- Mo at the (10-12)[1-210] symmetric tilt grain boundary of hcp Ru, one impurity atom per 0.69 nm²: DFT-PBEsol (remark: the same calculation in r2SCAN missed its lab check) min E_seg vs. substitutional solute in bulk Ru (E_seg < 0: segregation favored) -0.28 eV